crystal  symmetry  functional  largest magnitude of the magnetisation integrated over one Ir-centred atomic sphere [μ_B]
Pt3IrO8  P6_3mc  HSE06  0.46